[NiCl2(H2O)4]+ (solvent: water), oct., spin mult. 2 | ωB97M-V/SMD//B3LYP-D4 with no outer waters (remark: spin-contaminated) | Wiberg bond order of the Ni–Cl bond 0.22 | Ni–OH2 Wiberg bond index 0.17